Computed values

Ni in place of Si at the coincidence-lattice heterointerface of C54 TiSi₂(001) and a graphene bilayer, 1 solute per 0.59 nm², 1:4 surface-cell match, 0.1° rotation, graphene strained -2.8% and -3.4%, a < b < c setting by r2SCAN+rVV10 (remark: not checked against measurements; an idealized interface, with no sites tried inside the graphene) → segregation energy at the most stable site, relative to a substitutional site in bulk TiSi₂ (negative = favorable segregation) -2.14 eV
Co substituting for Si at the (131) twin boundary in C54 TiSi2, substituting for Si 1.0 Å from the boundary plane, one solute atom per 0.73 nm², with a the shortest axis and c the longest by r²SCAN (remark: not checked against measurements) → E_seg relative to a substitutional site in bulk TiSi₂ (negative if bound) -0.70 eV